Simulation summary

a-InGaZnO4 at a low density of 5.24 g/cm³, O atom (bonded to 1 In and 2 Ga at 1.83 to 2.06 Å), defect-free, melt-quenched sample 2; r2SCAN with semicore states (remark: such values missed their lab check; a learned potential made the glass); ¹⁷O quadrupolar coupling constant C_Q: 4.88 MHz